Computed values

## a Si vacancy near the interface of SiO2 on Si(111), 1.5 Å into the Si from interface 2, at a site bonded to 4 Si
HSE06 results
remark: one site in one model; the defect moves or rebonds away from this site; this method missed its lab check
isotropic Si-29 hyperfine coupling of the atom with the most spin (charge state +1): -243.6 MHz

## vacant C site near the interface of SiO₂ on 4H-SiC(112̄0), 5.3 Å into the 4H-SiC from interface 1, at a site bonded to 4 Si
HSE06 results
remark: one site in one model; this method missed its lab check
isotropic Si-29 hyperfine coupling of the atom with the most spin (charge state -1): -323.7 MHz